Computed values

Formula & Symmetry & System & Theory & Remark & Result \\
\hline
beta-trisilicon tetranitride & - & O$_\text{N}$-P$_\text{Si}$ pair, charge +1, spin 1/2, on the N site with 3 Si at a mean 1.73 Å, about Cs symmetry, nucleus: O with 2 Si at 1.65 Å, part of the defect, 3.04 Å from the atom with the most spin & PBEsol on HSE06 geometries & this charge is never the stable one & a$_{iso}$(¹⁷O) 0.36 MHz; ¹⁷O anisotropic HFCC A$_{aniso}$ (A∥ = A$_{iso}$ + 2A_aniso) -0.14 MHz; ¹⁷O quadrupole coupling constant -5.20 MHz; net unpaired spin inside the atomic Voronoi polyhedron 0.000 electrons \\
clean Si(001)-2×1 & - & reaction Ge2H6(g) → Ge2H5* + H* (dissociative adsorption) at the two atoms of one dimer (bare Ge and bare Ge), 2.36 nm² cell & transition-state theory on HSE06-D3(BJ)//r2SCAN+rVV10 & r2SCAN+rVV10 missed its lab check on barriers; a barrierless path may exist & log rate (base 10, s⁻¹ per free site) with the gas at 1 Torr as the initial state, at 400 °C 2.5; log rate (base 10, s⁻¹ per free site) with the gas at 1 Torr as the initial state, at 600 °C 2.3; log rate (base 10, s⁻¹ per free site) with the gas at 1 Torr as the initial state, at 800 °C 2.1; log rate (base 10, s⁻¹ per free site) with the gas at 1 Torr as the initial state, at 1000 °C 2.1; base-10 logarithm of the rate constant (s⁻¹) at 400 °C, with the adsorbed state as the initial state 7.0; base-10 logarithm of the rate constant (s⁻¹) at 600 °C, with the adsorbed state as the initial state 8.1 \\
m-zirconium oxide & - & Te$_\text{O}$, 3-coordinate O site, mean O–Zr bond length 2.09 Å, spin-only moments 1 μB (charge +1) and 0 μB (charge 0) & DD-r2SCAN & it has rearranged away from the named sites; one charge is never the lowest (negative U); such values missed their lab check & relaxation energy in charge state +1, from the equilibrium geometry of charge state 0 0.97 eV; Huang–Rhys factor on the q = +1 potential energy surface, starting from the q = 0 structure 34; effective phonon energy at charge +1, +1/0 configuration coordinate 23 meV; relaxation energy in charge state 0, from the equilibrium geometry of charge state +1 1.16 eV; Huang–Rhys factor on the q = 0 potential energy surface, starting from the q = +1 structure 40; effective phonon energy at charge 0, +1/0 configuration coordinate 24 meV \\
gaseous Ti(C12H26N2O2)(OiPr)2 (C12H26N2O2 has SMILES CN(CCN(C)CC(C)(C)[O-])CC(C)(C)[O-]) & - & from the crystal with space group P-1, 2 formula units per primitive cell & rev-vdW-DF2 & - & dipole moment μ 4.14 D; mean r(Ti–O) 1.883 Å; mean r(Ti–N) 2.352 Å \\
P-doped SiGe (F-43m, 2.2×10²⁰ cm⁻³, 0.926% of Si sites substituted) & - & chemically ordered alloy, periodic neutral impurities, r2SCAN lattice of the undoped host, spin-orbit coupling neglected & TASK on r2SCAN geometries & not checked against measurements & valence-band shift ΔE$_{v}$ relative to the undoped crystal, aligned at the host cores -0.017 eV; spectral weight retained by the valence band edge 99 %; P share of the VB edge 0.4 %; CBM energy of the doped crystal relative to the pristine CBM, after alignment at the host cores -0.030 eV; remaining spectral weight at the bottom of the conduction band 98 %; P contribution to the conduction band minimum 1.8 % \\
BH$_{2}$F* → BH$_{2}$* + F* on Mo(111) & - & - & RPBE//rev-vdW-DF2 & not checked against measurements & ΔE$_{rxn}$ (species adsorbed separately) -0.82 eV \\
orthorhombic Pca2_1 Hf$_{0.5}$Zr$_{0.5}$O$_{2}$ with La and Sc on 6.25% and 6.25% of the cation sites and compensating V_O on 3.12% of the O sites & - & fully relaxed, single Hf$_{14}$Zr$_{14}$La$_{2}$Sc$_{2}$O$_{62}$ SQS & r2SCAN meta-GGA & the polar phase is strongly distorted & average clamped static dielectric constant 26.4; clamped static relative permittivity along a (long axis) 21.9; static dielectric constant along b at fixed strain 27.2; static dielectric tensor component ε$_{33}$ at fixed strain, with 3 along the polar axis c 30.1 \\
wurtzite ZnO & P63mc & Cu on Zn's site next to interstitial H, charge +1, spin 1/2, about Cs symmetry, nucleus: Zn with 4 O at 1.97 to 2.02 Å, 3.56 Å from the atom with the most spin & DD-PBE0 on HSE06 geometries & the isotropic part lacks core polarization & ⁶⁷Zn Fermi contact parameter a 0.68 MHz; ⁶⁷Zn anisotropic hyperfine constant b (A∥ = a + 2b) 0.70 MHz \\